HISS gives a phosphorus-for-nitrogen substitution (PN) in a sheet of HfNAt (1 out of 8) (remark: doubtful) an electron affinity (EA) of 3.64 eV.

DFT (LDA) predicts that orthorhombic PbO$_2$(0 0 1) surface in Pnma (8.5-Å-thick slab) (remark: doubtful: the cells may differ in a second way, such as a distortion that only some of them made, so their differences needn't come from the stated change) has an electron affinity (EA) of 7.86 eV.

hybrid DFT (HSE06) predicts that rhombohedral SrZrPI(11-20) surface in R3m (4.0-Å-thick slab) (remark: doubtful: this k-mesh is coarse for a metal) has an electron affinity (EA) of 2.50 eV.

hybrid DFT (HSE06) gives orthorhombic ordered Hg$_{0.4}$Zn$_{0.6}$S(1 0 0) surface in Imm2 (7.8-Å-thick slab) an electron affinity (EA) of 4.00 eV.